Calculated properties

HSE predicts that the (100) surface of Cs2CuAuBr6 (space group I4/mmm) (3.8 Å film) has an ionization potential (IP) of 6.22 eV.

HSE predicts that a Ge atom occupying a Ga lattice site (GeGa) (site 3 of 5) in Rh₃Ga₅ intermetallic (space group P1̄) (1/20 substitution) has a near-Fermi-level density of states (DOS, window half-width ≈ 0.4 eV) of 0.233 states/eV per atom.

rMS-RPBEl predicts that the (100) surface plane of tantalum tungsten titanium carbide Ta₂WTiC₄ (space group I4̄m2) (film thickness 11.0 Å) has a near-Fermi-level density of states (DOS, window half-width ≈ 0.2 eV) of 0.344 states/eV per atom.

rVV10 predicts that the (110) surface of Al2CO (space group I-42d) (6.2 Å film) has a CBM depth below vacuum of 4.15 eV.

MS1 predicts that the (001) surface of TlHgCl3 (space group Pnma) (13.9 Å film) has an ionization potential (IP) of 6.47 eV.

GGA-PBEsol gives the yttrium germanide Y₃Ge₂ (space group P4/mbm) (remark: without LO-TO splitting) a highest Γ-point phonon frequency of 194 cm^-1.

N12 predicts that HgI₂Cl (space group P1) has a theoretical widest band gap in the vicinity of the Fermi level of 1.757 eV and a theoretical highest occupied to lowest unoccupied eigenvalue gap of 1.757 eV.

HSE predicts that the (010) surface plane of CoPt₅ intermetallic (space group Cmmm) (film thickness 17.4 Å) has a near-Fermi-level density of states (DOS, window half-width ≈ 0.2 eV) of 0.574 states/eV per atom, a spin polarization near E_F of 9.28 % and a highest spin moment of any atom of 2.562 μ_B.

LDA predicts that Co₃CuAl₄ intermetallic (space group P4/mmm) has a near-Fermi-level density of states (DOS, window half-width ≈ 0.2 eV) of 0.384 states/eV per atom.

r²SCAN predicts that Fe substituting for Co in ScCoSn4 (space group Fmmm) (1 in 4) (remark: doubtful: the cells may be in different spin or electronic states, so their differences needn't come from the stated change) has a near-Fermi-level density of states (DOS, window half-width ≈ 0.4 eV) of 0.491 states/eV per atom.

optB86b-vdW gives Lu₂SiO₅ (space group P2₁/c) (remark: doubtful: it includes the strain energy of another functional's geometry) a formation energy per atom of -3.53 eV per atom.

r2SCAN+rVV10 predicts that a Mn atom occupying a Ru lattice site (MnRu) (next to 3 Al, 1 Co, 7 Cu and 3 Ru) in Ru₂CoCu₄Al intermetallic (space group R3m) (1/8 substitution) has a near-Fermi-level density of states (DOS, window half-width ≈ 0.4 eV) of 0.495 states/eV per atom, a spin polarization near E_F of -7.55 %, a net spin magnetic moment per cell of 16.08 μ_B and a highest spin moment of any atom of 3.651 μ_B.

HISS predicts that YCu₃Ga₂ intermetallic (space group P6₃/mmc) has a near-Fermi-level density of states (DOS, window half-width ≈ 0.4 eV) of 0.329 states/eV per atom.

GGA-PBEsol predicts that Rb₃HCl₂ (space group P3̄m1) (remark: without LO-TO splitting) has a highest Γ-point phonon frequency of 584 cm^-1.

HSE12s gives Li substituting for W in WP2 (space group Cmc21) (1 in 12) a near-Fermi-level density of states (DOS, window half-width ≈ 0.4 eV) of 0.153 states/eV per atom.

SCAN+rVV10 predicts that PbZnCd₂SSe₃ (space group Pm) has a theoretical energy gap of 1.55 eV.

HSE03 predicts that a neutral As-on-Nb antisite (site 3 of 5) in TaNb7AsP7 (space group P2) (32-atom cell) has a near-Fermi-level density of states (DOS, window half-width ≈ 0.4 eV) of 0.280 states/eV per atom.

MACE-MPA-0 (machine-learned potential) predicts that Zr₅Ru₄Ni intermetallic (space group P4/mmm) (remark: without LO-TO splitting) has a highest Γ-point phonon frequency of 240 cm^-1.

HSE predicts that a neutral Mo vacancy (VMo) (site 2 of 4) in titanium molybdenum ruthenium nitride Ti₃Mo₄RuN₈ (space group Cm) (32 atoms per supercell) has a near-Fermi-level density of states (DOS, window half-width ≈ 0.4 eV) of 0.296 states/eV per atom.

r²SCAN predicts that a Mn atom occupying a Si lattice site (MnSi) in iridium silicide Ir₂Si (space group Pnma) (1/8 substitution) has a lattice parameter a of 5.258 angstrom, a cell parameter along the b axis of 4.002 angstrom, a c lattice constant of 7.690 angstrom, an avg. dopant–NN distance (7 neighbors) of 2.544 angstrom and a relative variation of the volume per atom of 0.253 %.

HSEsol predicts that the (100) surface plane of FePt₄Ni₃ intermetallic (space group I4/mmm) (film thickness 3.8 Å) (remark: doubtful: it includes the strain energy of another functional's geometry) has a surface energy γ of 2.35 J/m².

GGA-PBEsol predicts that the (110) surface plane of CaMg₂Cu₂ intermetallic (space group Cmc2₁) (film thickness 8.1 Å) has a near-Fermi-level density of states (DOS, window half-width ≈ 0.2 eV) of 0.565 states/eV per atom.

r²SCAN gives the sodium silver arsenide Na₅AgAs₂ (space group C2/m) a lowest photon energy hν with α ≥ 10 μm⁻¹ of 1.844 eV, a R at 589 nm of 33.77 %, a refractive index at 589 nm of 3.535, a k at 589 nm of 0.884, a refractive index at 193 nm of 0.914 and a k at 193 nm of 1.713.

HSE gives Ge₃Te₄ (space group C2/m) a near-Fermi-level density of states (DOS, window half-width ≈ 0.2 eV) of 0.329 states/eV per atom.

GGA-PBEsol predicts that the (100) surface plane of Pt₇Ag₄ intermetallic (space group C2/m) (film thickness 8.9 Å) has a near-Fermi-level density of states (DOS, window half-width ≈ 0.2 eV) of 0.918 states/eV per atom.

PET-OMat-S+D3(BJ) (machine-learned potential) gives a neutral In-on-As antisite (next to 4 Al) in InGa2Al3As6 (space group Pmm2) (24-atom cell, from the pure elements) a ΔE_f of 3.25 eV.

GGA-PBEsol gives Fe₂Pt₂PdNi₃ intermetallic (space group P4mm) a lattice parameter a of 3.747 angstrom and a c lattice constant of 7.133 angstrom.

HSE predicts that CsRbC₂O₂ (space group Cmcm) has a volumetric mass density of 3.690 g/cm^3, an average distance from each atom to its closest neighbor of 1.806 angstrom, a lattice parameter a of 6.093 angstrom, a cell parameter along the b axis of 13.34 angstrom, a c lattice constant of 6.075 angstrom and a mean interatomic distance between cesium and its 9 nearest neighbouring atoms of 3.146 angstrom.

GGA-PBEsol gives the tantalum cobalt silicide TaCoSi (space group Pnma) a near-Fermi-level density of states (DOS, window half-width ≈ 0.4 eV) of 0.458 states/eV per atom.

r²SCAN predicts that the PuOF (100) surface (space group P4/nmm) (film thickness 5.9 Å) has a CBM depth below vacuum of 1.74 eV.

HSE gives the (100) surface of Ag5Cu3 (space group I4mm) (7.9 Å film) a theoretical energy gap of 0.00 eV.

LDA predicts that a nanosheet of VSnS₂Se₂ (space group Pm) (layer count 2) has a total magnetic moment per atom of 0.13 μB per atom.